Computed values

interstitial F in the subsurface of Co/Si-terminated CoSi(100), the most weakly bound atom of an adsorbed layer of 5.1 F atoms/nm² (4 per cell), with the others left on the surface, most stable site up to 2.15 Å deep by r²SCAN+rVV10 on rescaled rev-vdW-DF2 geometries (remark: the same calculation in rev-vdW-DF2 missed its lab check on pure metals; the slab may have a lower magnetic state) -> E − E(F on surface) 4.88 eV
oxidation of the Ge–H bond of GeH3-H in aqueous H2O2/HF solution, 3 further explicit waters, etchant at 1 mol/L, its parts already together, one-step oxidation by ωB97M-V/SMD//B3LYP-D4 (remark: this method missed its lab check; B3LYP-D4 and ωB97M-V disagree, so the saddle may be misplaced; probably too high, as this functional overestimates saddles with a long O-O bond; ωB97M-V's barriers for Ge and SiGe are far above those from measured etch rates) -> ΔG‡(25 °C, largest rise from reactants or any earlier minimum) 154.2 kJ/mol, log10(k_Eyring/s⁻¹) per bond at 25 °C with 1 mol/L pre-associated etchant -14.2
reaction Sc(N(CH3)2)3(g) + 3 SiH2I2(g) → ScSi(s) + 2 SiHI3(g) + 3 CH3NCH2(g) + 7/2 H2(g) by CCSD(T) with measured sublimation enthalpies and rev-vdW-DF2's formation energy of the solid -> ΔH_rxn(298 K) 2.19 eV
α-quartz silicon(IV) oxide, Al_{Si}-F_{O} associate, in its lowest form at each charge by r2SCAN (remark: the pair may not be bound; not checked against measurements) -> ΔV_rel (q = -2, E_F = E_V) 10.4 Å3, relaxation volume (charge state -2, electron reservoir at the CBM) -19.5 Å3, rate of change of the formation energy with equibiaxial tensile strain in (001), charge -2, Fermi level at the top of the valence band -52 meV/%, strain derivative of the defect formation energy for uniaxial stress along [100] (tensile strain positive), charge state -2, E_F at the VBM, minimum over defect orientations -46 meV/%, upper limit over orientations of the formation energy vs. tensile strain slope, uniaxial stress along [100], charge -2, Fermi energy at the valence band edge -1 meV/%
a-Ga-Zn-O (cation ratio Ga:Zn = 1:1), Ga atom (neighbours O at 1.83, 1.83, 1.84 and 1.85 Å; nearest metal Ga at 3.02 Å), defect-free, quenched sample 5 by r²SCAN ΔSCF (remark: not checked against measurements; a learned potential made the glass) -> Ga 2p core-level shift (CLS) from the mean Ga binding energy in the pristine film -0.26 eV
surface reaction CH3CH(CH3)OH_ads → CH3CH(CH2)OH_ads + H_ads on Mo(110) with 1.8 × 10¹⁴ cm⁻² of preadsorbed CH2CHCHCH2, 1.12 nm² cell by r²SCAN+rVV10//rev-vdW-DF2 (remark: the same calculation in rev-vdW-DF2 missed its lab check on clean surfaces' barriers; the layer has a lower arrangement that the search missed) -> intrinsic activation energy of the surface step, from the adsorbed reactant 0.63 eV, change in transition-state energy from the clean surface, with both energies relative to the gas 0.18 eV
amorphous Ga-Zn oxide (Ga:Zn = 5:1), O atom (neighbours Ga at 1.88 Å (which has 5 O), Ga at 1.88 Å (5 O), Ga at 1.93 Å (5 O); 3.79 Å from the defect) at interstitial H (charge -1; as H on metal; nearest metals Ga at 1.6 Å, Ga at 2.1 Å, Ga at 2.5 Å, Ga at 3.0 Å and Ga at 3.7 Å) by LAK ΔSCF on r²SCAN geometries (remark: not checked against measurements; a learned potential made the glass; usually not the lowest form at this charge; includes a lasting rearrangement of the glass; without the cell's charged background, about 0.2 eV higher per unit of positive charge) -> O 1s core-level shift (CLS) from the mean O binding energy in the pristine film -0.95 eV
hydroxylated (001) face of anatase-phase TiO2 bearing 4.7 terminal OH groups per square nanometer, surface O atom (bonded to O and 3 Ti; 2.0 Å below the adsorbate-free surface's top heavy atom) beside reacted XeF2 (split into Xe (with no bond to the surface) and 2 × F (on Ti)), coverage 0.78 per nm² by r²SCAN ΔSCF on r²SCAN+rVV10 geometries (remark: its lab check passed, but had no case like this; the real surface's full reconstruction is left out; other products may be lower) -> binding energy E_b of the oxygen 1s level with respect to the vacuum level of the surface without adsorbates (calibrated to one measured line) 538.19 eV, oxygen 1s core-electron binding energy shift (ΔCEBE) from the same level in the substrate 2.54 eV, O 1s core-level shift excluding final-state screening, relative to the same line of the substrate 2.02 eV, O 1s XPS shift due to final-state effects, measured from the substrate's own peak 0.52 eV
NiAl (CsCl-type) Σ7(321)[-111] STGB with Mn substituted for Ni, 1.09 solute atoms per nm² by PBEsol + Landauer transport (remark: the same calculation in r2SCAN missed its lab check on pure metals' clean boundaries; what a magnetic solute adds depends strongly on the functional; may not be converged) -> increase in resistance-area product over the clean boundary 0.080 fΩ m², ASR (area-specific resistance) 0.789 fΩ m², mean probability of electron backscattering at the interface 45.3 %, conductance per area from the Landauer formula 0.5737 ×10¹⁵ S/m²
[Co(SO4)2(H2O)4]- (solvent: water), octahedral, singlet, ligand bound by 2 sulfuryl O; ligand, in any protonation state: sulfate by ωB97M-V/SMD//B3LYP-D4 with 12 explicit outer waters -> total IAO charge on the outer water molecules 0.08 e
polar orthorhombic hafnium dioxide (Pca21, No. 29), Mg_{Hf}-Si_{Hf} associate, charge -3, spin 1/2, about C1 symmetry, nucleus: Si with 3 O at 1.67 to 1.70 Å, part of the defect and with the most spin by r²SCAN on HSE06 geometries (remark: the electron may be partly the host's own) -> ∫(ρ↑ − ρ↓) dV over the atom's Voronoi cell 0.607 electrons
TaAl3 (I4/mmm), D022 structure, in uniaxial strain normal to (110), lateral lattice held by RPBE (remark: not checked against measurements) -> theoretical strength σ_th without Poisson contraction (uniaxial strain, first Cauchy stress peak) 23.2 GPa, engineering tensile strain at peak stress 21 %